Computed values

| Compound | Space group | Theory | Volume per atom [Å³ per atom] |
|---|---|---|---|
| PbHgSeCl2 | Cmcm | r²SCAN | 27.2 |
| RbInSb2Te4 | R-3m, rhombohedral | r2SCAN+rVV10 | 34.3 |